Calculated properties

calcite-type cadmium carbonate, -3.6% equibiaxial strain in (101̄0), other strain components zero | HSE06@PBE | calculated band gap: 4.78 eV
ZnPbZr2S6 (space group Pmm2) | PET-MAD-S 1.6 (machine-learned potential) | energy of formation: -1.22 eV per atom
Ga3AlP3As (space group Cm), +1% biaxial strain in the (001) plane | HSE06@PBE | calculated band gap: 1.99 eV
Ca2TiSnO6 (space group P4/mmm) | SCAN (remark: doubtful: it includes the strain energy of another functional's geometry) | energy of formation: -2.91 eV per atom
cubic Al1 Cu1 Pt1 (space group F4̄3m) | EAM (force field) | volume: 15.6 Å³ per atom
cubic Ni (nickel) (space group Im3̄m) | DFT (r2SCAN) | net moment: 0.61 μB per atom [lab value: Ni (bcc, Im-3m): saturation moment per atom 0.52 μB (film under 3.5 nm thick on GaAs(001))]
tetragonal Ba2 Lu1 Nb1 O6 (space group P4/mmm), under an applied pressure of 6 GPa | DFT (PBE) (remark: doubtful: the gap is so narrow that the bands may be inverted) | mean electron mass: 0.46 electron masses
InS, sheet, +1.2% uniaxial strain along a shortest lattice vector | PBE+D3(BJ)+SOC | ionization potential: 6.28 eV